First-principles data

4H-SiC, O(C)–V(C) complex, 4H polytype, charge -1, spin 1/2, on the hexagonal site of C and the quasi-cubic site of C, about Cs symmetry, nucleus: C with 4 Si at 1.86 to 1.93 Å, 3.91 Å from the atom with the most spin; hybrid DFT (HSE06); isotropic HFCC for ¹³C: 13.9 MHz; axial component b of the carbon-13 hyperfine tensor (A∥ = a + 2b): -0.14 MHz; atomic spin population (Voronoi partitioning): 0.003 electrons; atomic s spin population ρs (PAW sphere): 0.002 electrons
C (Fd-3m), As(C)–V(C) complex, charge +1, spin 1, about D3d symmetry, nucleus: C with 4 C at 1.54 to 1.56 Å, 1.54 Å from the atom with the most spin, mean of 6 alike; hybrid DFT (HSE06); isotropic HFCC for ¹³C: -3.83 MHz; axial component b of the carbon-13 hyperfine tensor (A∥ = a + 2b): 0.53 MHz; atomic spin population (Voronoi partitioning): 0.001 electrons; atomic s spin population ρs (PAW sphere): -0.001 electrons; PAW-sphere p spin population of the atom: -0.001 electrons